Calculated properties

At the PBE level, In₂Hf₂O₇ [#12] (shear strain of +1.5% between the [010] and [100] directions) (remark: doubtful: the cell may not be fully relaxed) shows a shortest center-to-vertex distance in the In coordination polyhedron of 2.125 Å and a d_max from In to its first coordination shell of 2.320 Å.
According to PBE+D3(BJ), In₆Te₃Se₂S [#8] has a shortest center-to-vertex distance in the In coordination polyhedron of 2.587 Å and a d_max from In to its first coordination shell of 2.821 Å.
According to PBE, Sc₆InN₇ [#12] has a shortest center-to-vertex distance in the In coordination polyhedron of 2.267 Å and a d_max from In to its first coordination shell of 2.362 Å.
According to PBEsol, Y₃Sc₂InN₆ [#8] has a shortest center-to-vertex distance in the In coordination polyhedron of 2.320 Å and a d_max from In to its first coordination shell of 2.487 Å.
According to PBEsol, InGa₂AlO₆ [#8] has a shortest center-to-vertex distance in the In coordination polyhedron of 2.092 Å and a d_max from In to its first coordination shell of 2.210 Å.
At the PBE level, In₅GaAs₆ [#8] shows a shortest center-to-vertex distance in the In coordination polyhedron of 2.648 Å and a d_max from In to its first coordination shell of 2.691 Å.
According to r2SCAN+D3(BJ), In2TeSe [Cm] has a shortest center-to-vertex distance in the In coordination polyhedron of 2.651 Å and a d_max from In to its first coordination shell of 2.839 Å.
According to LDA, indium disilicate [#12] has a shortest center-to-vertex distance in the In coordination polyhedron of 2.097 Å and a d_max from In to its first coordination shell of 2.212 Å.
At the LDA level, AgZn2InSe4 [Pm] shows a shortest center-to-vertex distance in the In coordination polyhedron of 2.500 Å and a d_max from In to its first coordination shell of 2.635 Å.
According to LDA, ordered In₂S₂.₅Se₀.₅ [#5] has a shortest center-to-vertex distance in the In coordination polyhedron of 2.522 Å and a d_max from In to its first coordination shell of 2.742 Å.
At the PBE level, Cd₃In₂SiO₈ [#8] shows a shortest center-to-vertex distance in the In coordination polyhedron of 2.150 Å and a d_max from In to its first coordination shell of 2.459 Å.
According to PBE, YSc2In3N6 [Cm] has a shortest center-to-vertex distance in the In coordination polyhedron of 2.309 Å and a d_max from In to its first coordination shell of 2.407 Å.
According to PBEsol, Al5In3P2As2Sb4 [Cm] has a shortest center-to-vertex distance in the In coordination polyhedron of 2.549 Å and a d_max from In to its first coordination shell of 2.770 Å.
According to LDA, InBAl₂As₄ [#6] has a shortest center-to-vertex distance in the In coordination polyhedron of 2.553 Å and a d_max from In to its first coordination shell of 2.567 Å.
At the PBEsol level, In₂Ga₂As₃Sb [#6] shows a shortest center-to-vertex distance in the In coordination polyhedron of 2.624 Å and a d_max from In to its first coordination shell of 2.787 Å.
According to PBE, Sc₂InAlN₄ [#12] has a shortest center-to-vertex distance in the In coordination polyhedron of 2.273 Å and a d_max from In to its first coordination shell of 2.304 Å.
At the PBE level, In₂AlGaMg₂O₈ [#6] shows a shortest center-to-vertex distance in the In coordination polyhedron of 2.203 Å and a d_max from In to its first coordination shell of 2.242 Å.
At the r2SCAN level, In₄GaAlAs₆ [#8] shows a shortest center-to-vertex distance in the In coordination polyhedron of 2.622 Å and a d_max from In to its first coordination shell of 2.634 Å.
According to r2SCAN, ScCu₂InO₄ [#12] has a shortest center-to-vertex distance in the In coordination polyhedron of 2.176 Å and a d_max from In to its first coordination shell of 2.196 Å.
At the PBEsol level, Al₅InGa₂Sb₂As₆ [#6] shows a shortest center-to-vertex distance in the In coordination polyhedron of 2.601 Å and a d_max from In to its first coordination shell of 2.778 Å.
According to PBEsol, Cu₃In₂AlO₆ [#12] has a shortest center-to-vertex distance in the In coordination polyhedron of 2.154 Å and a d_max from In to its first coordination shell of 2.177 Å.
According to r2SCAN, In₅GaSb₆ [#12] has a shortest center-to-vertex distance in the In coordination polyhedron of 2.992 Å and a d_max from In to its first coordination shell of 3.099 Å.
According to PBE, InAuO [#67] (remark: doubtful) has a shortest center-to-vertex distance in the In coordination polyhedron of 2.401 Å and a d_max from In to its first coordination shell of 2.401 Å.
At the r2SCAN level, ordered In₀.₇₅Al₀.₂₅N [#7] shows a shortest center-to-vertex distance in the In coordination polyhedron of 2.118 Å and a d_max from In to its first coordination shell of 2.228 Å.
According to PBE, InGaAlN₃ [#8] has a shortest center-to-vertex distance in the In coordination polyhedron of 2.112 Å and a d_max from In to its first coordination shell of 2.175 Å.
According to r2SCAN, In₅GaAl₂N₈ [#8] has a shortest center-to-vertex distance in the In coordination polyhedron of 2.097 Å and a d_max from In to its first coordination shell of 2.224 Å.
At the r2SCAN level, In₇AlP₇As [#6] shows a shortest center-to-vertex distance in the In coordination polyhedron of 2.529 Å and a d_max from In to its first coordination shell of 2.615 Å.
At the PBEsol level, InGa₂N₃ [#8] shows a shortest center-to-vertex distance in the In coordination polyhedron of 2.090 Å and a d_max from In to its first coordination shell of 2.146 Å.
According to PBE, YSc₃In₂N₆ [#8] has a shortest center-to-vertex distance in the In coordination polyhedron of 2.297 Å and a d_max from In to its first coordination shell of 2.458 Å.
According to r2SCAN, YScIn₂N₄ [#8] has a shortest center-to-vertex distance in the In coordination polyhedron of 2.310 Å and a d_max from In to its first coordination shell of 2.396 Å.
At the PBEsol level, CuInW₂O₈ [#15] shows a shortest center-to-vertex distance in the In coordination polyhedron of 2.127 Å and a d_max from In to its first coordination shell of 2.232 Å.
According to PBEsol, YSc3InN5 [Cm] has a shortest center-to-vertex distance in the In coordination polyhedron of 2.259 Å and a d_max from In to its first coordination shell of 2.380 Å.